First-principles data

B1 C2 V4 (space group No. 63) by DFT (r2SCAN) => mean net atomic charge of V from Bader analysis 1.26 e, mean net atomic charge of B from Bader analysis -1.51 e, mean net atomic charge of C from Bader analysis -1.77 e
Cs2 Eu1 F6 Rb1 (space group No. 14) by DFT (r2SCAN) => mean net atomic charge of Cs from Bader analysis 0.92 e, mean net atomic charge of Rb from Bader analysis 0.90 e, mean net atomic charge of Eu from Bader analysis 2.25 e, mean net atomic charge of F from Bader analysis -0.83 e